Computed values

When (CH3)2NNH2* → CH3N(CH2)NH2* + H* on Mo(110) already carrying 10.7 × 10¹⁴ O adatoms/cm² (slab cell with a surface area of 1.12 nm²) is calculated with RPBE//rev-vdW-DF2 (remark: the layer has a lower arrangement that the search missed; the barrier may be too high, as the path starts above the reactants' lowest state; the layer rearranges into a higher form than its reference, and a lower one may exist), the transition-state destabilisation relative to the clean surface, both energies referenced to the gas (positive = less stable) is 1.35 eV.
When the reaction Ir(MeCp)(chd)* → Ir(cyclo[CH2CHCHCHCHCH])(MeCp)* + H* on Ir(211) precovered with 5.5 H per nm² (1.82 nm² cell, chd: 1,3-cyclohexadiene) is calculated with optB88-vdW//rev-vdW-DF2 (remark: the same calculation in rev-vdW-DF2 missed its lab check on clean surfaces' barriers; the clean surface's value is doubtful; it binds differently on the clean surface), the transition-state destabilisation relative to the clean surface, both energies referenced to the gas (positive = less stable) is 0.90 eV.
We ran RPBE//rev-vdW-DF2 on the reaction Ru(EtCp)(dmpd)* → Ru(dmpd)* + (EtCp)* on Ru(10-15) precovered with 1.2 (EtCp) per nm² (1.69 nm² cell, dmpd: 2,4-dimethylpentadienyl) (remark: the barrier may be far too high, as the path may not begin at the reactant's lowest pose; the saddle is mainly another motion than the bond's breaking; the clean surface's value is doubtful; it binds differently on the clean surface) and found that its transition-state destabilisation relative to the clean surface, both energies referenced to the gas (positive = less stable) is 2.31 eV.